Computed values

crystal	space group	system	method	remark	result
Ir(acac)(CO)₂/H₂ thermal ALD process for Ir on Ir(211)	-	doses: 10 Pa for 2 s then 100 Pa for 10 s, with 5 s purges, acac: acetylacetonate	a mean-field microkinetic model on optB88-vdW//rev-vdW-DF2 (worse than guessing on published processes)	this model missed its lab check; every site acts as a step edge in the model; the precursor already loosens a ligand as it lands; the model has no sink for the precursor's carbon, so any that stays limits growth; self-limited growth, with solid C favoured	net number of Ir atoms deposited per unit area per cycle at 200 °C 4.3 atoms/nm²
diamond cubic Si	Fd-3m	Zn on Si's site next to a vacancy of Si, charge -1, spin 1/2, about Cs symmetry, nucleus: Si with 3 Si at 2.36 to 2.41 Å and 1 Zn at 2.76 Å, 3.62 Å from the atom with the most spin, mean of 2 alike	HSE06	rough, as it's sensitive to the k-mesh; the isotropic part lacks core polarization	²⁹Si HFC A_xx (principal value of smallest magnitude) -59.7 MHz; ²⁹Si A-tensor principal component of second-largest magnitude -60.7 MHz; ²⁹Si HF tensor principal value A_ii (largest in magnitude) -77.4 MHz
AsH₃ adsorbed on 4H-SiC(0001) with monolayer H termination of the top Si atoms	-	undissociated, 1.02 molecules/nm²	r2SCAN+rVV10	-	Bader net charge on the adsorbed molecule or its fragments 0.00 e; adsorption-induced change in vacuum level, ΔE_vac -0.03 eV
I atom loss from gaseous InClI to form InCl	-	-	CCSD(T)//ωB97X-D3(BJ)	not checked against measurements	bond dissociation energy (BDE) at 0 K 0.73 eV
the reaction CH2C(C)N* → CH2CC* + N* on Al-terminated Al3Ta(110)	-	-	RPBE//rev-vdW-DF2	-	energy barrier for the surface reaction from the adsorbed initial state 1.36 eV
β-Si3N4(0001) with 6.0 Cl and 6.0 NH per nm²	-	-	HSE06//r2SCAN+rVV10	this level lies at the slab's back; a thin slab's edges, which may be those of its other face	absolute CBM position (vacuum level at 0) -2.04 eV
2D MoS₂ (one monolayer thick) after uptake of 11.5 Cl atoms per nm²	-	removal of one surface atom as MoCl5(g), 1.40 nm² surface cell	r2SCAN+rVV10	not checked against measurements; a rebuilt layer, which a real surface needn't reach; an upper bound	E_removal (easiest site found, any ligands from the surface) 0.89 eV
bare monoclinic HfO2(-111)	-	one impact of a neutral 15 eV Ar atom, incident along the normal, aimed at a point 0.1 Å from the highest atom, which is O, on a line that passes 0.10 Å from O at the top and 1.82 Å from Hf 0.9 Å below the top, slab at 0 K, at the moment of the greatest force on the projectile	RPBE on r2SCAN geometries	not checked against measurements; one trajectory, not a mean	potential energy with respect to the substrate at rest and the projectile at infinite separation 6.99 eV
α-cristobalite SiO₂(101) surface with 4.9 single silanols/nm²	-	etch step (*O)3SiBr + H2O(g) → (*O)3Si(OH) + HBr(g) (H2O replacing Br), 1.63 nm² surface cell	HSE06-D3(BJ)//r2SCAN+rVV10	-	calculated band gap of the thin slab before the reaction step, including surface states 7.19 eV; E_HOMO − E_vac of the slab before reaction -8.63 eV; LUMO level of the slab before the etch step (E_vac = 0) -1.44 eV; calculated gap between the highest occupied and lowest unoccupied levels of the thin slab at the TS, including surface states 6.02 eV; calculated thin-slab band gap including surface states after the reaction step and removal of any gaseous product 7.76 eV; E_HOMO − E_vac of the slab (after the step, any gaseous product desorbed) -9.21 eV
AlB2-type ScB2	P6/mmm	-	HSE06	not checked against measurements	A_FS (sum of spin-up and spin-down) 26.6 Å⁻²; v_F (Fermi-surface average) 7.81 ×10⁵ m/s; electronic density of states at the Fermi energy, N(E_F) 0.224 states/(eV atom)
clean molybdenum (110) surface	-	reaction MoO2Cl2 → MoO2Cl* + Cl*, 1.12 nm² supercell	r2SCAN+rVV10	not checked against measurements; other bonds change too	ΔE_r for forming the adsorbed products from the non-interacting reactants, with the surface annealed -5.98 eV
P63mc 4H-SiC with 2.08% Sn occupancy of the C sublattice (1.0×10²¹ cm⁻³)	-	neutral dopant in a periodic supercell, hexagonal site with 4 Si neighbors, undoped r2SCAN lattice parameters, 3m site symmetry, without SOC	HSE06 on r2SCAN geometries	not checked against measurements; another form is close in energy, and other methods may prefer it	doping-induced energy shift of the bottom level of the split CB edge manifold -0.241 eV; spectral weight of the lowest level formed by splitting of the conduction band edge E_c 27 %; ΔE of the second-lowest split CBM level (doped minus undoped) 0.035 eV; spectral weight of the second-lowest CBM-derived level 69 %